formula, symmetry, case, method, remark, result
AuSr2N, R-3m, "(11-20) facet, 5.7 Å thick", HISS, -, computed smallest direct gap 0.657 eV
AuY2Si2, P4/mbm, -, BLYP, doubtful: it includes the strain energy of another functional's geometry, formation energy -0.7 eV/atom
Ga3BN2P2, P3m1, -, r2SCAN+D4, -, density of states within about 0.4 eV of the Fermi level 0.046 states/eV per atom
Al2MgSe4, -, "cadmium dopant on an aluminum site in a sheet, substituted fraction x = 1/8", DFT-PBEsol, -, substitution energy 1.4 eV
HfTiNi2, P21/m, "(010) surface, 7.9 Å film", MS1, doubtful: it includes the strain energy of another functional's geometry, surface energy 2.3 J/m2
Ta2Co2AlSb, I-42d, -, DFT-HSE06, -, computed widest gap near the Fermi level 1.378 eV; computed gap between filled and empty levels 1.378 eV
Ba2As, Fm-3m, "(110) surface, 16.4 Å film", r2SCAN+SOC, -, computed band gap 0.0 eV
TiTa2Nb2, C2/m, "(110) surface, 8.7 Å film", HISS, -, computed band gap 0.0 eV
Zn2Au2MgBa, P-3m1, "(10-10) facet, 3.9 Å thick", DFT-PBEsol, -, work function 4.0 eV
ZnCd3S2Te2, Pmm2, "neutral vacant sulfur site (next to 4 Cd), 32-site supercell, all Δμ = 0 relative to the elemental phases", DFT-PBEsol, -, formation energy 2.6 eV
AlZnAu2La, I-4m2, "(100) facet, 8.4 Å thick", DFT-HSE06, -, work function 3.6 eV
PtIr7, Fm-3m, "neutral platinum-on-iridium antisite (next to 10 Ir and 2 Pt), 32-atom simulation cell, Pt-rich chemical potentials", DFT-r2SCAN, -, formation energy 0.1 eV
BaBF5, Pmn21, "silicon dopant on a boron site, substituted fraction x = 1/4", DFT-PBEsol, -, net spin moment of the cell 1 μB; largest spin moment on one atom 0.162 μB
TaWMo2N4, C2, "neutral N interstitial, 24-atom cell, from the pure elements", DFT-r2SCAN, -, formation energy 2.8 eV
InCo2U2, P4/mbm, "zinc dopant on an indium site, Zn doping level: 25%", PBEsol+SOC, -, density of states within about 0.4 eV of the Fermi level 1.876 states/eV per atom
Mo3VS4Se4, Imm2, "Fe substituting for Mo (next to 4 S and 2 Se), 1 in 6", rVV10, -, substitution energy 1.2 eV